Simulation summary

- monoclinic GaCs₃Te₃ (C2/m): r2SCAN+rVV10 mean electron effective mass 0.83 m_e
- tetragonal NbTiSr₂O₆ (P4/mmm): r2SCAN+U nearest neighbours (Ti–O) 1.97 Å, nearest neighbours (Nb–O) 1.99 Å, nearest neighbours (Sr–O) 2.73 Å
- Y2MnTe4 (Fd-3m): r2SCAN+rVV10 electron density of states mass 0.38 m_e, effective density of conduction states at 300 K 5.8e+18 per cm³, distance to the next conduction band of its spin 0.42 eV, hole mass 0.72 m_e, hole density of states mass 1.1 m_e, effective density of valence states at 300 K 2.7e+19 per cm³
- triclinic Ag₂RuLa₈C (P1̄): r2SCAN log moment slope with log volume 0.38, hydrostatic bulk modulus 36.1 GPa